Simulation summary

With ωB97M-V/C-PCM//B3LYP-D4, we obtain for Si–Ge bond cleavage in SiH(GeH3)(SiH3)-GeH3 (a cluster model of SiGe) by OH⁻ in aqueous solution (3 further explicit waters, etchant at 1 mol/L, associative path) (remark: this method missed its lab check; no saddle was found, so a constrained structure stands in for it) a Gibbs free energy of TS2 (Si–Ge bond cleavage) relative to the separated reactants at 25 °C of 16.1 kJ mol⁻¹.
With r2SCAN meta-GGA, we obtain for interstitial Li paired with Na substituting for Zn in wurtzite ZnO (No. 186) (charge 0, Cs symmetry, local vibrational mode: the 2nd highest of 2) (remark: the structure may be metastable in r2SCAN; may lie within the host's longitudinal optical band) a fraction of the mode's kinetic energy on an O atom 1.86 Å from the defect's Li (larger fraction of 2 such atoms) of 0.25, a fraction of the mode's kinetic energy on an O atom 1.86 Å from the defect's Li (smaller fraction of 2 such atoms) of 0.25 and a kinetic energy distribution (KED) fraction for the Li atom in the defect of 0.16.
Calculations on the reaction Zn(C2H5)2(g) → ZnC2H5* + C2H5* (dissociative adsorption; ZnC2H5 goes to the P atom and C2H5 to the In atom) at two bonded surface atoms (bare In and bare P) on clean InP(110) surface (1.47 nm² cell) with rev-vdW-DF2//r²SCAN+rVV10 (remark: not checked against measurements) yield an E_ads before reaction (negative = bound) of -0.80 eV and a reaction energy ΔE (separated reactants → product) of -1.30 eV.
Calculations on one Xe atom in hydrogenated amorphous silicon carbonitride (SiCN:H) with 21% H (modelled as Si46N32C26H28) (at one cell's bottleneck, in a ring of 10 Si, 6 C and 4 N atoms, centred 1.83 Å from the nearest atom of the undisturbed glass, closest contact Xe to H 2.49 Å) with PBE0-D3(BJ) on r²SCAN+rVV10 geometries (remark: not checked against measurements; the glass is a bond-switching model; counted from a lower form of the glass) yield an activation energy for diffusion, from the most stable site to the top of the easiest path through the glass of 1.71 eV.
With HSE06 at r²SCAN's lattice, we obtain for Mg at a substitutional site paired with B at a substitutional site in cubic diamond (C) (charge +1, C3v symmetry, local vibrational mode: the only one, 2-fold degenerate) a harmonic frequency of 1397 1/cm.
With r²SCAN+rVV10, we obtain for single V atom on freestanding 1H-WSe2 monolayer with two adjacent Se vacancies in the top Se layer (where it lands from above) (remark: this method missed its lab check) a height relative to the layer mid-plane (negative below) of 1.86 angstrom.
Calculations on the gas-phase ligand exchange TaH3Cp2 + AlCl3 → TaH2Cp2Cl + AlHCl2 with transition-state theory with Eckart tunneling on PW6B95-D3(BJ)//ωB97X-D3(BJ) (remark: not checked against measurements; overstated, as the saddle lies below the reactants; the pair may be trapped as a complex) yield a decadic logarithm of the reaction rate constant in cm³ per molecule per second at 100 °C in the high-pressure limit of -16.8, a decadic logarithm of the reaction rate constant in cm³ per molecule per second at 200 °C in the high-pressure limit of -15.3, a decadic logarithm of the reaction rate constant in cm³ per molecule per second at 300 °C in the high-pressure limit of -14.9 and a decadic logarithm of the reaction rate constant in cm³ per molecule per second at 400 °C in the high-pressure limit of -14.9.
Calculations on the band of the Si-O stretch of OH bonded to Si (the lower in wavenumber of 2 such; 2 modes per cell) at the reacting site after the step O-Ru(C5H5)(CO)2* + H2O → O-Ru(OH)(CO)2* + CpH (earlier: RuCpEt(CO)2 binds at O-H and loses Et as C2H6) on α-cristobalite SiO2(101) surface with 4.9 single silanol groups per nm² (1.6 nm² cell) with r²SCAN+rVV10 (remark: such values missed their lab check in r2SCAN+rVV10; the product may have lower forms) yield an intensity-weighted average harmonic wavenumber of 924 1/cm and a harmonic frequency ω of the deuterated analog (D for H) of 932 1/cm.
With r²SCAN+rVV10, we obtain for a free-standing (010) film of 6 cation layers cut from polar orthorhombic (Pca21) ZrO2 (polar axis c, with 2 HF taken up on each face per 27 Å² cell) (remark: not checked against measurements) a deviation of the cation interplanar spacing d_1,2 from its bulk value (planes indexed from the surface, averaged over the two film surfaces) of -1.5 %, a deviation of the cation interplanar spacing d_2,3 from its bulk value (planes indexed from the surface, averaged over the two film surfaces) of 0.1 % and a deviation of the cation interplanar spacing d_3,4 from its bulk value (planes indexed from the surface, averaged over the two film surfaces) of -0.4 %.
With r2SCAN meta-GGA, we obtain for an O atom (bonded to 1 In and 2 Ga; 2.63 Å from the defect) at interstitial H (charge -1; as a hydroxyl; nearest metals Ga at 2.5 Å, Ga at 2.6 Å, In at 2.8 Å, In at 3.0 Å and In at 3.1 Å) in amorphous In-Ga-O with In:Ga = 1:2 (remark: not checked against measurements; a learned potential made the glass; metals trap two of the electrons, and in HSE06 such forms are almost never as stable as charge +1; includes a lasting rearrangement of the glass; without the cell's charged background, about 0.2 eV higher per unit of positive charge; with the core hole its sign may differ) an O 1s binding energy shift without final-state effects, relative to the O average in the defect-free film of 0.27 eV and an O 1s BE shift (initial state only, same atom, defective minus pristine) of 0.00 eV.
With r2SCAN meta-GGA, we obtain for an In atom (bonded to 5 O; to 6 O without the defect; 2.49 Å from the defect) at an O vacancy (charge 0; the missing O was bonded to 2 In and 1 Ga; nearest metals Ga at 1.5 Å, In at 2.4 Å, In at 2.5 Å, Zn at 2.9 Å and Ga at 2.9 Å) in amorphous In-Ga-Zn-O (In:Ga:Zn = 2:3:1) (remark: such values missed their lab check, which had only other elements; a learned potential made the glass) an indium-115 quadrupolar coupling C_Q of 144 MHz and an asymmetry parameter of the nuclear quadrupole interaction of 0.79.
With PBE0-D3(BJ)/SMD//B3LYP-D4, we obtain for the reaction GeH2(SiH3)-H + F⁻ (Ge-H cleavage, aqueous, SiGe cluster model) (3 further explicit waters, etchant at 1 mol/L, direct path with no adduct) (remark: this method missed its lab check; ωB97M-V's barriers for Ge and SiGe are far above those from measured etch rates) a log10 of the Eyring rate constant per bond (s⁻¹) at 25 °C and 1 M etchant of -15.5.